scalar-relativistic r2SCAN predicts that a two-atom system of uncharged Li and Pb in free space (lowest electronic state found, spin-unrestricted) has a net number of unpaired spins (0.4 Å apart) of 1, a net number of unpaired spins (0.45 Å apart) of 1, a net number of unpaired spins (0.5 Å apart) of 1, a net number of unpaired spins (0.6 Å apart) of 1, a net number of unpaired spins (0.7 Å apart) of 1 and a net number of unpaired spins (0.8 Å apart) of 1.